Simulation summary

| Crystal | System | Theory | Remark | Initial-state indium 1s core-electron binding energy minus its mean value in the film without defects [eV] | In 1s binding energy shift without final-state effects, relative to the same atom in the absence of the defect [eV] |
|---|---|---|---|---|---|
| amorphous InGaZnO4 (cooled at 270 K/ps) | In atom (bonded to 6 O; 3.87 Å from the defect) at interstitial H (charge -1; as H on metal; nearest metals Ga at 1.8 Å, Zn at 1.8 Å, Zn at 2.0 Å, Ga at 2.7 Å and In at 3.5 Å) | DFT (r2SCAN) | not checked against measurements; a learned potential made the glass; usually not the lowest form at this charge; without the cell's charged background, about 0.2 eV higher per unit of positive charge; with the core hole its sign may differ | -0.19 | -0.10 |